Computed values

- V₈Au₂AlSiB₄ [Imm2]: MACE-MPA-0 (machine-learned potential) volume 12.7 Å³ per atom
- Cs₂PdS₂ [Cmc2₁]: PET-MAD-S 1.6 (machine-learned potential) volume 30.2 Å³ per atom